DFT (LDA) gives BaAg<sub>2</sub>As<sub>4</sub> [Fddd, No. 70] (remark: doubtful: it includes the strain energy of another functional's geometry) a formation energy of -0.24 eV per atom. MS0 predicts that BNbO4 [F-43m] has a formation energy of -2.68 eV per atom. r²SCAN+SOC predicts that Ba<sub>4</sub>SrN<sub>2</sub>S<sub>2</sub> [C2/m, No. 12] has a formation energy of -1.34 eV per atom. PET-MAD-S 1.6+D3(BJ) (machine-learned potential) gives ordered Hg<sub>0.5</sub>Zn<sub>0.5</sub>Te [I-42d, No. 122] a formation energy of -0.38 eV per atom.